Computed values

formula; symmetry; theory; result
NdAuPb; P63/mmc; PBE; "density of states within about 0.2 eV of the Fermi level 2.906 states/eV per atom; spin polarisation near the Fermi level 87.05 %; largest spin moment on one atom 3.709 μB"
PdFe2Pt4Ni5; Pmm2; MACE-MPA-0 (machine-learned potential); lowest optical phonon at the zone centre (negative if imaginary) 67.59 cm⁻¹